Relaxed structures from a DFT study of Fe at the coincidence interface of Ru(0001) with Ti-terminated TiN(111)

They can include metastable forms and reference structures, such as a clean host or a free molecule. Learned potentials proposed many of the starting structures, and made any amorphous part.

A periodic cell (FeN39Ru95Ti52, net moment 2.1 μB), relaxed in r2SCAN with the first 42 atoms held:
187
Lattice="10.8172 0 0 -5.4086 9.368 0 5.4086 -3.1227 22.3658" pbc="T T T"
N 11.245 -1.65 18.346
N 12.058 1.209 18.323
N 4.123 1.935 18.346
N 9.988 3.342 18.346
N 8.332 -2.351 18.398
N 14.12 -0.964 18.357
N 6.186 -0.238 18.398
N 9.146 0.509 18.357
N 7.038 2.648 18.37
N 2.091 4.081 18.357
N 4.997 4.837 18.37
N 7.913 5.509 18.37
N 0.021 6.216 18.398
Ti 4.906 -1.505 19.528
Ti 7.875 -0.608 19.528
Ti 10.822 0.037 19.503
Ti 2.873 0.724 19.503
Ti 5.772 1.468 19.542
Ti 11.661 2.865 19.503
Ti 6.649 4.332 19.535
Ti 9.567 5.004 19.542
Ti 1.758 5.74 19.528
Ti 4.608 6.523 19.542
Ti 12.869 -2.195 19.551
Ti 8.705 2.208 19.551
Ti 3.782 3.613 19.551
Ru 5.323 3.512 21.736
Ru 8.022 3.593 21.736
Ru 6.603 5.89 21.736
Ru 10.685 -1.152 21.754
Ru 13.416 -1.059 21.762
Ru 3.972 1.2 21.754
Ru 6.758 1.179 21.762
Ru 9.415 1.167 21.762
Ru 12.058 1.209 21.77
Ru 2.526 3.518 21.762
Ru 10.7 3.578 21.754
Ru 3.865 5.813 21.762
Ru 9.325 6.002 21.762
Ru 8.022 -1.197 21.864
Ru 5.342 -1.083 21.864
Ru 1.175 5.907 21.864
Ru 5.278 0.402 1.534
Ru 7.975 0.431 1.532
Ru 6.639 2.761 1.523
Ru -0.083 5.103 1.533
Ru 2.613 5.127 1.533
Ru 5.298 5.12 1.523
Ru 8.01 5.101 1.524
Ru -1.458 7.423 1.532
Ru 1.239 7.45 1.505
Ru 6.638 7.449 1.55
Ru 3.935 7.477 1.532
Ru 2.59 0.396 1.585
Ru 10.684 0.441 1.593
Ru 1.266 2.777 1.585
Ru 3.952 2.758 1.551
Ru 9.357 2.777 1.55
Ru 6.643 -0.367 3.647
Ru 5.303 1.97 3.649
Ru -1.459 4.334 3.647
Ru 3.951 4.326 3.648
Ru 6.648 4.322 3.647
Ru -2.815 6.656 3.646
Ru -0.104 6.663 3.648
Ru 2.589 6.671 3.646
Ru 1.232 -0.37 3.671
Ru 3.954 -0.382 3.655
Ru 9.331 -0.358 3.652
Ru -0.115 1.995 3.674
Ru 2.606 1.978 3.675
Ru 7.994 1.985 3.651
Ru 1.254 4.34 3.655
Ru 5.285 6.664 3.653
Ru 2.598 0.408 5.789
Ru 5.304 0.413 5.825
Ru 7.994 0.429 5.816
Ru 10.693 0.421 5.796
Ru 1.251 2.765 5.791
Ru 3.964 2.753 5.818
Ru 6.656 2.763 5.824
Ru 9.343 2.778 5.807
Ru -0.112 5.106 5.825
Ru 2.602 5.099 5.822
Ru 5.299 5.094 5.823
Ru 7.994 5.102 5.822
Ru -1.469 7.432 5.823
Ru 1.24 7.443 5.824
Ru 3.938 7.437 5.809
Ru 6.636 7.424 5.804
Ru 3.942 -0.378 7.919
Ru 6.663 -0.362 7.946
Ru 9.355 -0.362 7.903
Ru 12.03 -0.378 7.865
Ru 2.61 1.951 7.894
Ru 5.322 1.966 7.938
Ru 8.025 1.992 7.946
Ru 10.706 1.989 7.886
Ru 1.251 4.309 7.918
Ru 3.952 4.287 7.934
Ru 9.346 4.34 7.936
Ru 2.59 6.646 7.94
Ru 5.274 6.643 7.944
Ru -0.12 6.664 7.944
Ru 7.969 6.665 7.933
Ru 6.65 4.316 7.962
Fe 10.678 0.488 9.912
Ru 2.532 0.35 9.975
Ru 1.297 2.723 9.983
Ru 5.296 0.338 10.073
Ru 8.046 0.43 10.09
Ru 3.972 2.644 10.075
Ru 6.699 2.759 10.099
Ru 9.437 2.829 10.077
Ru -0.042 5.126 10.071
Ru 2.593 5.064 10.076
Ru 5.273 5.051 10.095
Ru 7.972 5.141 10.097
Ru -1.485 7.442 10.075
Ru 1.235 7.436 10.063
Ru 3.883 7.476 10.065
Ru 6.524 7.485 10.068
Ti 5.016 -1.419 12.333
Ti 7.887 -0.734 12.326
Ti 10.831 -0.078 12.277
Ti 2.979 0.812 12.3
Ti 5.836 1.494 12.283
Ti 8.682 2.153 12.293
Ti 0.727 2.944 12.312
Ti 3.733 3.665 12.293
Ti 6.648 4.34 12.3
Ti 9.516 5.061 12.282
Ti 1.641 5.805 12.329
Ti 4.596 6.464 12.277
Ti 7.525 7.212 12.284
N 12.512 -0.456 13.429
N 10.375 1.657 13.423
N 2.46 2.456 13.439
N 9.567 -1.202 13.463
N 4.584 0.266 13.478
N 7.46 0.952 13.49
N 5.385 3.159 13.465
N 8.3 3.836 13.467
N 0.389 4.596 13.482
N 3.312 5.329 13.486
N 6.262 6.024 13.46
N -1.644 6.737 13.487
N 1.24 7.461 13.511
Ti 12.054 1.216 14.632
Ti 11.236 -1.665 14.663
Ti 3.322 -0.945 14.663
Ti 6.222 -0.23 14.683
Ti 9.146 0.491 14.66
Ti 4.147 1.946 14.672
Ti 7.047 2.647 14.678
Ti 9.969 3.368 14.671
Ti 2.07 4.104 14.668
Ti 4.983 4.837 14.677
Ti 7.913 5.532 14.675
Ti 0 6.252 14.682
Ti 2.91 6.992 14.68
N 12.899 -2.152 15.909
N 4.984 -1.432 15.935
N 7.894 -0.707 15.933
N 10.813 0.011 15.894
N 2.902 0.736 15.897
N 5.806 1.457 15.923
N 8.721 2.166 15.909
N 11.638 2.892 15.898
N 3.735 3.627 15.911
N 6.649 4.336 15.916
N 9.563 5.046 15.923
N 1.661 5.781 15.935
N 4.579 6.507 15.921
Ti 6.65 -1.912 17.199
Ti 9.564 -1.186 17.165
Ti 12.484 -0.468 17.15
Ti 4.563 0.249 17.168
Ti 7.471 0.971 17.161
Ti 10.391 1.68 17.151
Ti 2.481 2.42 17.152
Ti 5.385 3.141 17.158
Ti 8.314 3.834 17.156
Ti 0.411 4.569 17.168
Ti 3.329 5.304 17.162
Ti 6.249 6.025 17.156
Ti 9.15 6.725 17.163

A periodic cell (FeN39Ru95Ti52, net moment 2.3 μB), relaxed in r2SCAN with the first 42 atoms held:
187
Lattice="10.8172 0 0 -5.4086 9.368 0 5.4086 -3.1227 22.3658" pbc="T T T"
N 11.245 -1.65 18.346
N 12.058 1.209 18.323
N 4.123 1.935 18.346
N 9.988 3.342 18.346
N 8.332 -2.351 18.398
N 14.12 -0.964 18.357
N 6.186 -0.238 18.398
N 9.146 0.509 18.357
N 7.038 2.648 18.37
N 2.091 4.081 18.357
N 4.997 4.837 18.37
N 7.913 5.509 18.37
N 0.021 6.216 18.398
Ti 4.906 -1.505 19.528
Ti 7.875 -0.608 19.528
Ti 10.822 0.037 19.503
Ti 2.873 0.724 19.503
Ti 5.772 1.468 19.542
Ti 11.661 2.865 19.503
Ti 6.649 4.332 19.535
Ti 9.567 5.004 19.542
Ti 1.758 5.74 19.528
Ti 4.608 6.523 19.542
Ti 12.869 -2.195 19.551
Ti 8.705 2.208 19.551
Ti 3.782 3.613 19.551
Ru 5.323 3.512 21.736
Ru 8.022 3.593 21.736
Ru 6.603 5.89 21.736
Ru 10.685 -1.152 21.754
Ru 13.416 -1.059 21.762
Ru 3.972 1.2 21.754
Ru 6.758 1.179 21.762
Ru 9.415 1.167 21.762
Ru 12.058 1.209 21.77
Ru 2.526 3.518 21.762
Ru 10.7 3.578 21.754
Ru 3.865 5.813 21.762
Ru 9.325 6.002 21.762
Ru 8.022 -1.197 21.864
Ru 5.342 -1.083 21.864
Ru 1.175 5.907 21.864
Ru 5.277 0.407 1.532
Ru 7.974 0.437 1.532
Ru 3.95 2.764 1.549
Ru 6.637 2.767 1.523
Ru -0.084 5.109 1.534
Ru 2.61 5.132 1.533
Ru 5.296 5.126 1.522
Ru 8.009 5.106 1.523
Ru -1.461 7.429 1.539
Ru 1.238 7.455 1.506
Ru 3.934 7.483 1.539
Ru 2.585 0.4 1.587
Ru 10.683 0.445 1.588
Ru 1.264 2.782 1.59
Ru 9.356 2.783 1.551
Ru 6.634 7.455 1.554
Ru 6.64 -0.357 3.648
Ru 5.301 1.981 3.647
Ru 7.991 1.995 3.646
Ru -1.462 4.344 3.647
Ru 3.948 4.337 3.646
Ru 6.645 4.332 3.647
Ru -2.819 6.668 3.646
Ru 2.588 6.683 3.649
Ru 5.281 6.675 3.649
Ru 1.227 -0.36 3.686
Ru 3.951 -0.372 3.65
Ru 9.327 -0.348 3.655
Ru -0.119 2.005 3.671
Ru 2.602 1.987 3.671
Ru 1.25 4.349 3.657
Ru -0.108 6.674 3.651
Ru 2.585 0.417 5.786
Ru 5.296 0.427 5.822
Ru 7.989 0.44 5.824
Ru 10.694 0.429 5.791
Ru 1.243 2.779 5.795
Ru 3.96 2.771 5.813
Ru 6.649 2.779 5.82
Ru 9.339 2.794 5.813
Ru -0.12 5.123 5.82
Ru 2.599 5.115 5.819
Ru 5.294 5.109 5.822
Ru 7.988 5.119 5.822
Ru -1.48 7.451 5.827
Ru 1.234 7.458 5.822
Ru 3.935 7.454 5.826
Ru 6.63 7.452 5.806
Ru 3.928 -0.362 7.924
Fe 12.005 -0.364 7.874
Ru 6.646 -0.346 7.943
Ru 9.342 -0.348 7.924
Ru 2.596 1.972 7.878
Ru 5.316 1.986 7.936
Ru 8.01 2.013 7.935
Ru 10.702 2.02 7.886
Ru 1.243 4.336 7.912
Ru 3.944 4.307 7.93
Ru 9.338 4.363 7.931
Ru -0.131 6.684 7.942
Ru 2.581 6.664 7.943
Ru 5.271 6.659 7.943
Ru 7.962 6.693 7.938
Ru 6.641 4.331 7.963
Ru 2.479 0.36 9.952
Ru 10.688 0.493 9.958
Ru 1.293 2.764 9.964
Ru 5.284 0.362 10.066
Ru 7.997 0.444 10.078
Ru 3.957 2.667 10.062
Ru 6.687 2.778 10.101
Ru 9.421 2.859 10.068
Ru -0.055 5.149 10.072
Ru 2.585 5.087 10.078
Ru 5.263 5.063 10.093
Ru 7.969 5.152 10.091
Ru -1.5 7.468 10.081
Ru 1.228 7.458 10.066
Ru 3.867 7.496 10.068
Ru 6.528 7.51 10.074
Ti 5.018 -1.431 12.33
Ti 7.889 -0.746 12.332
Ti 10.835 -0.098 12.299
Ti 2.997 0.797 12.272
Ti 5.845 1.486 12.28
Ti 8.695 2.137 12.288
Ti 0.733 2.923 12.305
Ti 3.737 3.657 12.29
Ti 6.654 4.328 12.298
Ti 9.519 5.05 12.283
Ti 1.64 5.797 12.33
Ti 4.596 6.454 12.28
Ti 7.523 7.191 12.282
N 12.524 -0.468 13.428
N 10.38 1.645 13.431
N 2.467 2.44 13.429
N 9.565 -1.215 13.474
N 4.587 0.257 13.473
N 7.465 0.943 13.488
N 5.389 3.151 13.462
N 8.304 3.823 13.463
N 0.392 4.581 13.477
N 3.313 5.319 13.487
N 6.261 6.012 13.46
N -1.643 6.727 13.485
N 1.244 7.453 13.512
Ti 12.063 1.206 14.627
Ti 11.238 -1.677 14.668
Ti 3.326 -0.953 14.66
Ti 6.224 -0.237 14.682
Ti 9.147 0.483 14.664
Ti 4.15 1.938 14.666
Ti 7.051 2.638 14.676
Ti 9.972 3.36 14.67
Ti 2.072 4.095 14.664
Ti 4.986 4.829 14.677
Ti 7.914 5.523 14.675
Ti 0.003 6.244 14.681
Ti 2.91 6.983 14.682
N 12.902 -2.159 15.909
N 4.986 -1.438 15.934
N 7.895 -0.712 15.934
N 10.816 0.006 15.895
N 2.905 0.731 15.894
N 5.807 1.452 15.922
N 8.722 2.161 15.909
N 11.641 2.886 15.895
N 3.736 3.62 15.909
N 6.65 4.33 15.916
N 9.565 5.04 15.921
N 1.661 5.774 15.935
N 4.58 6.5 15.922
Ti 12.485 -0.47 17.149
Ti 6.65 -1.914 17.199
Ti 9.564 -1.189 17.167
Ti 4.564 0.247 17.166
Ti 7.471 0.97 17.161
Ti 10.392 1.678 17.15
Ti 2.482 2.418 17.151
Ti 5.386 3.138 17.157
Ti 8.315 3.832 17.155
Ti 0.412 4.567 17.168
Ti 3.329 5.301 17.161
Ti 6.251 6.022 17.156
Ti 9.151 6.722 17.161

A periodic cell (FeN39Ru95Ti52, net moment 2.1 μB), relaxed in r2SCAN with the first 42 atoms held:
187
Lattice="10.8172 0 0 -5.4086 9.368 0 5.4086 -3.1227 22.3658" pbc="T T T"
N 11.245 -1.65 18.346
N 12.058 1.209 18.323
N 4.123 1.935 18.346
N 9.988 3.342 18.346
N 8.332 -2.351 18.398
N 14.12 -0.964 18.357
N 6.186 -0.238 18.398
N 9.146 0.509 18.357
N 7.038 2.648 18.37
N 2.091 4.081 18.357
N 4.997 4.837 18.37
N 7.913 5.509 18.37
N 0.021 6.216 18.398
Ti 4.906 -1.505 19.528
Ti 7.875 -0.608 19.528
Ti 10.822 0.037 19.503
Ti 2.873 0.724 19.503
Ti 5.772 1.468 19.542
Ti 11.661 2.865 19.503
Ti 6.649 4.332 19.535
Ti 9.567 5.004 19.542
Ti 1.758 5.74 19.528
Ti 4.608 6.523 19.542
Ti 12.869 -2.195 19.551
Ti 8.705 2.208 19.551
Ti 3.782 3.613 19.551
Ru 5.323 3.512 21.736
Ru 8.022 3.593 21.736
Ru 6.603 5.89 21.736
Ru 10.685 -1.152 21.754
Ru 13.416 -1.059 21.762
Ru 3.972 1.2 21.754
Ru 6.758 1.179 21.762
Ru 9.415 1.167 21.762
Ru 12.058 1.209 21.77
Ru 2.526 3.518 21.762
Ru 10.7 3.578 21.754
Ru 3.865 5.813 21.762
Ru 9.325 6.002 21.762
Ru 8.022 -1.197 21.864
Ru 5.342 -1.083 21.864
Ru 1.175 5.907 21.864
Ru 5.277 0.406 1.532
Ru 7.975 0.437 1.531
Ru 6.638 2.767 1.522
Ru -0.083 5.108 1.532
Ru 2.612 5.131 1.531
Ru 5.297 5.125 1.522
Ru 8.008 5.106 1.523
Ru -1.46 7.428 1.531
Ru 1.239 7.455 1.514
Ru 3.933 7.483 1.534
Ru 2.589 0.4 1.586
Ru 10.681 0.446 1.586
Ru 1.265 2.783 1.586
Ru 3.951 2.762 1.55
Ru 9.357 2.782 1.552
Ru 6.636 7.454 1.552
Ru 6.641 -0.357 3.646
Ru 5.3 1.981 3.645
Ru 7.993 1.995 3.644
Ru -1.461 4.342 3.646
Ru 3.949 4.334 3.645
Ru 6.646 4.332 3.644
Ru -2.82 6.667 3.645
Ru -0.107 6.673 3.646
Ru 2.588 6.681 3.645
Ru 5.284 6.674 3.646
Ru 1.229 -0.36 3.675
Ru 3.95 -0.373 3.66
Ru 9.329 -0.348 3.66
Ru -0.117 2.002 3.675
Ru 2.603 1.986 3.674
Ru 1.252 4.349 3.66
Ru 2.593 0.417 5.798
Ru 5.298 0.425 5.816
Ru 7.993 0.441 5.814
Ru 10.687 0.433 5.798
Ru 1.245 2.783 5.797
Ru 3.963 2.768 5.813
Ru 6.65 2.778 5.821
Ru 9.341 2.794 5.813
Ru -0.115 5.122 5.816
Ru 2.6 5.112 5.812
Ru 5.295 5.107 5.822
Ru 7.99 5.116 5.82
Ru -1.476 7.448 5.812
Ru 6.63 7.439 5.812
Ru 1.237 7.457 5.825
Ru 3.933 7.455 5.816
Ru 3.937 -0.365 7.927
Ru 6.656 -0.357 7.943
Ru 12.025 -0.363 7.88
Ru 9.336 -0.343 7.929
Ru 2.609 1.974 7.879
Ru 5.319 1.981 7.931
Ru 8.017 2.015 7.931
Ru 10.703 2.02 7.88
Ru 1.249 4.339 7.925
Ru 3.949 4.304 7.93
Ru 9.344 4.363 7.931
Ru -0.119 6.692 7.942
Ru 2.575 6.666 7.942
Ru 5.268 6.657 7.931
Ru 7.964 6.682 7.933
Ru 6.645 4.333 7.962
Ru 2.532 0.382 9.97
Ru 10.678 0.502 9.971
Ru 1.3 2.756 9.967
Fe 1.235 7.456 10.037
Ru 5.291 0.346 10.074
Ru 8.015 0.455 10.079
Ru 3.972 2.652 10.072
Ru 6.689 2.774 10.096
Ru 9.435 2.865 10.073
Ru 2.596 5.081 10.08
Ru 5.267 5.072 10.094
Ru -0.046 5.159 10.073
Ru 7.971 5.154 10.095
Ru -1.505 7.467 10.081
Ru 3.864 7.495 10.073
Ru 6.52 7.486 10.073
Ti 5.013 -1.43 12.321
Ti 7.892 -0.74 12.321
Ti 10.836 -0.098 12.305
Ti 2.988 0.797 12.304
Ti 5.845 1.485 12.28
Ti 8.695 2.141 12.29
Ti 0.727 2.922 12.305
Ti 3.737 3.657 12.291
Ti 6.653 4.332 12.299
Ti 9.521 5.054 12.282
Ti 1.642 5.793 12.321
Ti 4.593 6.454 12.281
Ti 7.525 7.195 12.29
N 12.522 -0.468 13.435
N 10.379 1.645 13.435
N 2.464 2.445 13.435
N 9.563 -1.214 13.475
N 4.59 0.256 13.476
N 7.467 0.944 13.488
N 5.389 3.152 13.464
N 8.303 3.826 13.464
N 0.393 4.581 13.475
N 3.311 5.319 13.487
N 6.261 6.013 13.464
N -1.641 6.729 13.488
N 1.243 7.454 13.499
Ti 12.06 1.208 14.634
Ti 11.239 -1.676 14.672
Ti 3.327 -0.953 14.667
Ti 6.225 -0.239 14.676
Ti 9.147 0.484 14.667
Ti 4.15 1.94 14.671
Ti 7.051 2.64 14.678
Ti 9.971 3.36 14.671
Ti 2.071 4.094 14.666
Ti 4.986 4.829 14.679
Ti 7.914 5.523 14.678
Ti 0.004 6.246 14.676
Ti 2.907 6.985 14.677
N 12.902 -2.159 15.911
N 4.988 -1.438 15.934
N 7.894 -0.712 15.934
N 10.815 0.006 15.898
N 2.906 0.732 15.898
N 5.807 1.451 15.921
N 8.721 2.161 15.91
N 11.64 2.887 15.897
N 3.736 3.622 15.91
N 6.65 4.331 15.916
N 9.566 5.041 15.921
N 1.661 5.775 15.934
N 4.578 6.501 15.922
Ti 6.65 -1.914 17.197
Ti 9.563 -1.189 17.167
Ti 12.485 -0.47 17.15
Ti 4.564 0.247 17.167
Ti 7.47 0.969 17.161
Ti 10.391 1.678 17.15
Ti 2.482 2.418 17.151
Ti 5.385 3.139 17.157
Ti 8.315 3.831 17.156
Ti 0.412 4.568 17.168
Ti 3.329 5.302 17.161
Ti 6.25 6.023 17.156
Ti 9.151 6.722 17.162

A periodic cell (FeN39Ru95Ti52, net moment 2.4 μB), relaxed in r2SCAN with the first 42 atoms held:
187
Lattice="10.8172 0 0 -5.4086 9.368 0 5.4086 -3.1227 22.3658" pbc="T T T"
N 11.245 -1.65 18.346
N 12.058 1.209 18.323
N 4.123 1.935 18.346
N 9.988 3.342 18.346
N 8.332 -2.351 18.398
N 14.12 -0.964 18.357
N 6.186 -0.238 18.398
N 9.146 0.509 18.357
N 7.038 2.648 18.37
N 2.091 4.081 18.357
N 4.997 4.837 18.37
N 7.913 5.509 18.37
N 0.021 6.216 18.398
Ti 4.906 -1.505 19.528
Ti 7.875 -0.608 19.528
Ti 10.822 0.037 19.503
Ti 2.873 0.724 19.503
Ti 5.772 1.468 19.542
Ti 11.661 2.865 19.503
Ti 6.649 4.332 19.535
Ti 9.567 5.004 19.542
Ti 1.758 5.74 19.528
Ti 4.608 6.523 19.542
Ti 12.869 -2.195 19.551
Ti 8.705 2.208 19.551
Ti 3.782 3.613 19.551
Ru 5.323 3.512 21.736
Ru 8.022 3.593 21.736
Ru 6.603 5.89 21.736
Ru 10.685 -1.152 21.754
Ru 13.416 -1.059 21.762
Ru 3.972 1.2 21.754
Ru 6.758 1.179 21.762
Ru 9.415 1.167 21.762
Ru 12.058 1.209 21.77
Ru 2.526 3.518 21.762
Ru 10.7 3.578 21.754
Ru 3.865 5.813 21.762
Ru 9.325 6.002 21.762
Ru 8.022 -1.197 21.864
Ru 5.342 -1.083 21.864
Ru 1.175 5.907 21.864
Ru 5.279 0.406 1.534
Ru 7.975 0.435 1.532
Ru 6.638 2.765 1.522
Ru -0.083 5.107 1.533
Ru 2.613 5.132 1.53
Ru 5.298 5.124 1.521
Ru 8.01 5.105 1.523
Ru -1.458 7.428 1.533
Ru 1.24 7.455 1.504
Ru 3.935 7.481 1.542
Ru 2.589 0.4 1.586
Ru 10.684 0.445 1.585
Ru 1.266 2.782 1.586
Ru 3.952 2.762 1.551
Ru 9.358 2.782 1.551
Ru 6.637 7.453 1.551
Ru 5.302 1.978 3.649
Ru 7.994 1.994 3.643
Ru -1.458 4.342 3.647
Ru 3.951 4.334 3.649
Ru 6.65 4.33 3.643
Ru -2.816 6.667 3.645
Ru -0.105 6.672 3.647
Ru 2.59 6.681 3.644
Ru 5.287 6.673 3.647
Ru 1.23 -0.361 3.675
Ru 3.952 -0.373 3.657
Ru 6.643 -0.359 3.655
Ru 9.332 -0.348 3.653
Ru -0.115 2.003 3.672
Ru 2.605 1.985 3.675
Ru 1.253 4.347 3.654
Ru 2.592 0.414 5.797
Ru 5.304 0.424 5.828
Ru 7.993 0.44 5.815
Ru 10.694 0.433 5.791
Ru 1.248 2.781 5.795
Ru 3.965 2.77 5.817
Ru 6.654 2.778 5.821
Ru 9.343 2.793 5.814
Ru -0.112 5.122 5.823
Ru 2.604 5.113 5.813
Ru 5.298 5.103 5.812
Ru 7.992 5.117 5.821
Ru -1.472 7.446 5.822
Ru 6.635 7.442 5.809
Ru 1.239 7.458 5.815
Ru 3.937 7.453 5.823
Ru 3.938 -0.363 7.919
Ru 9.34 -0.351 7.918
Ru 12.024 -0.364 7.89
Ru 2.611 1.97 7.88
Ru 5.322 1.981 7.935
Ru 8.018 2.011 7.931
Ru 10.707 2.02 7.878
Ru 1.252 4.337 7.913
Ru 3.953 4.308 7.942
Ru 9.345 4.363 7.935
Ru -0.121 6.683 7.943
Ru 2.597 6.665 7.932
Ru 5.265 6.651 7.924
Ru 7.968 6.682 7.932
Ru 6.665 -0.35 7.959
Ru 6.647 4.331 7.96
Ru 2.538 0.378 9.973
Ru 10.68 0.511 9.974
Ru 1.305 2.763 9.962
Fe 3.892 7.501 10.023
Ru 5.293 0.349 10.077
Ru 8.022 0.457 10.09
Ru 3.968 2.656 10.071
Ru 6.697 2.774 10.1
Ru 9.43 2.856 10.072
Ru -0.039 5.149 10.072
Ru 2.602 5.085 10.086
Ru 5.269 5.068 10.1
Ru 7.966 5.158 10.094
Ru 1.248 7.447 10.071
Ru -1.491 7.463 10.077
Ru 6.503 7.485 10.072
Ti 5.017 -1.429 12.331
Ti 7.878 -0.736 12.313
Ti 10.839 -0.092 12.301
Ti 2.986 0.799 12.308
Ti 5.841 1.489 12.284
Ti 8.696 2.144 12.293
Ti 0.726 2.925 12.303
Ti 3.733 3.659 12.291
Ti 6.651 4.33 12.297
Ti 9.517 5.052 12.283
Ti 1.634 5.798 12.333
Ti 4.596 6.443 12.286
Ti 7.526 7.198 12.284
N 12.522 -0.468 13.434
N 10.378 1.647 13.436
N 2.461 2.447 13.436
N 9.559 -1.213 13.455
N 4.588 0.258 13.479
N 7.463 0.945 13.488
N 5.387 3.153 13.465
N 8.301 3.827 13.464
N 0.388 4.581 13.48
N 3.308 5.319 13.487
N 6.257 6.015 13.457
N -1.644 6.728 13.487
N 1.239 7.456 13.512
Ti 12.058 1.209 14.635
Ti 11.234 -1.675 14.666
Ti 3.326 -0.953 14.665
Ti 6.222 -0.235 14.683
Ti 9.145 0.479 14.658
Ti 4.148 1.94 14.673
Ti 7.049 2.642 14.679
Ti 9.97 3.361 14.673
Ti 2.072 4.097 14.665
Ti 4.982 4.831 14.676
Ti 7.91 5.524 14.675
Ti -0.002 6.244 14.682
Ti 2.907 6.986 14.678
N 12.9 -2.158 15.909
N 4.986 -1.437 15.936
N 7.894 -0.712 15.933
N 10.813 0.005 15.896
N 2.904 0.732 15.898
N 5.806 1.453 15.923
N 8.721 2.16 15.909
N 11.639 2.888 15.898
N 3.735 3.622 15.912
N 6.649 4.332 15.917
N 9.563 5.041 15.922
N 1.661 5.776 15.935
N 4.578 6.502 15.92
Ti 6.65 -1.914 17.198
Ti 9.564 -1.188 17.166
Ti 12.484 -0.47 17.151
Ti 4.563 0.247 17.169
Ti 7.471 0.97 17.16
Ti 10.39 1.677 17.15
Ti 2.481 2.418 17.152
Ti 5.386 3.139 17.157
Ti 8.315 3.833 17.157
Ti 0.412 4.567 17.168
Ti 3.329 5.302 17.162
Ti 6.249 6.023 17.155
Ti 9.15 6.722 17.163
